Computed values

crystal & space group & case & theory & remark & result \\
\hline
Bi$_4$CdGe$_2$Zn & I$\bar{4}$, #82 & - & DFT-LDA & - & mean atomic volume 31.5 Å3/atom \\
GaB3As3Bi & P3m1 & - & HSE & - & calculated band gap 0.49 eV \\
GaNiZn & Imma, #74 & - & r²SCAN & - & cell parameter a 5.167 Å; unit-cell edge length b 5.864 Å; unit cell dimension c 5.842 Å; ρ 7.272 g/cm3; nearest-neighbor distance averaged over all atoms 2.439 Å \\
C$_2$N$_2$TaZr$_3$ & R$\bar{3}$m, #166 & (0001) in-plane biaxial strain of +3% & SCAN+rVV10 & - & mean atomic volume 12.4 Å3/atom \\
Br$_6$SrTh & C2/m, #12 & - & HSE06+D3(BJ) & - & calculated minimum vertical band gap 5.138 eV; harmonic mean of the directional hole effective masses 1.707 m0; Hill shear modulus 7.97 GPa; aggregate Young's modulus Y (VRH) 20.81 GPa; ν (Hill average) 0.305 \\
L12 Pt$_3$V & - & +3% strain along [001], no Poisson relaxation & r²SCAN & without LO-TO splitting & top zone-centre optical mode 174 1/cm \\
Cu$_3$Si$_2$Sr & P6/mmm, #191 & - & SevenNet-0 (machine-learned potential) & without LO-TO splitting & top zone-centre optical mode 334 1/cm \\
MgLa2Y & P4mm & -1.6% biaxial strain in the (001) plane & WC & - & density of electronic states g(E) within roughly 0.2 eV on either side of the Fermi level 1.330 states/eV per atom; ⟨v$_F$⟩ 2.787 10⁵ m/s \\
Br$_2$FrK & R$\bar{3}$m, #166 & - & vdW-DF2 & - & electron effective mass 0.35 m0 \\
Co$_3$Fe$_6$Ni & Amm2, #38 & - & DFT-LDA & - & magnetization M 1.98 μB per atom \\
Pd2Pt3Ag4 & Fmm2 & - & SG4 & - & density of electronic states g(E) within roughly 0.4 eV on either side of the Fermi level 0.780 states/eV per atom; ΔE$_{mix}$ vs. I4/mmm Pd$_5$Ag$_4$ and I4/mmm Pt$_5$Ag$_4$ 3.991 meV/atom \\
Ba$_2$MgS$_3$ & P$\bar{3}$m1, #164 & - & GGA-PBEsol & - & calculated band gap 1.85 eV \\
ZrPt2S2Te4 & P3m1 & at 0.5 GPa & r²SCAN+rVV10 & - & density of electronic states g(E) within roughly 0.2 eV on either side of the Fermi level 0.387 states/eV per atom \\
GaTiV$_6$ & Amm2, #38 & - & r²SCAN+SOC & - & mean atomic volume 13.8 Å3/atom \\
Ru4Al3In9 & P1 & +2.4% biaxial strain in the (001) plane, other dimensions held & TPSSh & - & calculated band gap 0.37 eV \\
BaSrZr2O6 & I-42m & - & r²SCAN & - & electron effective mass 0.70 m0 \\